First-principles data

According to r2SCAN+U, AlTiB2O6 (space group C2/c) (remark: without scattering by spins) has a BTE-calculated LTC along the a axis at 300 K using r2SCAN+U of 16.79 W/mK, a κ_lat,b (300 K, BTE, r²SCAN+U) of 13.08 W/mK, a phonon thermal conductivity in the c direction at 300 K from the BTE with r2SCAN+U force constants of 17.93 W/mK, a lattice thermal conductivity along the most conductive direction at 300 K (BTE, r2SCAN+U) of 20.93 W/mK and a directionally averaged isotopically pure lattice thermal conductivity κ_lat at 300 K from the Boltzmann transport equation with r²SCAN+U of 16.65 W/mK.

At the r2SCAN+U level, orthorhombic SrCuO2 (space group Cmcm, No. 63) (remark: without scattering by spins) shows a BTE-calculated LTC along the a axis at 300 K using r2SCAN+U of 5.24 W/mK, a κ_lat,b (300 K, BTE, r²SCAN+U) of 6.38 W/mK, a phonon thermal conductivity in the c direction at 300 K from the BTE with r2SCAN+U force constants of 11.25 W/mK, a lattice thermal conductivity along the most conductive direction at 300 K (BTE, r2SCAN+U) of 11.25 W/mK and a directionally averaged isotopically pure lattice thermal conductivity κ_lat at 300 K from the Boltzmann transport equation with r²SCAN+U of 7.65 W/mK.